Calculated properties

Compound & Symmetry & Functional & Remark & Mixing energy relative to ScN and ScP in the Fm-3m structure [meV per atom] \\
\hline
Sc2PN & P4/mmm & r2SCAN & doubtful: the cell and its end members may not have kept one structure & 433.0 \\